[PET-OMAD-S (machine-learned potential)] VWSi2C4 [P3m1]: single-crystal elastic constant C44 = 44.05 GPa, νH = 0.345, aggregate compressional wave velocity VP = 7.119 km/s, vt (polycrystal) = 3.466 km/s, θD^el = 519.2 K
[WC] GaPd₃ [Pm3̄m]: average DOS within approximately ±0.2 eV of the Fermi level = 0.855 states/eV per atom, average vF = 3.365 10⁵ m/s, G_Hill = 51.90 GPa, polycrystalline Young's modulus (Hill) = 142.8 GPa, single-crystal elastic constant C11 = 225.8 GPa, single-crystal elastic constant C12 = 173.6 GPa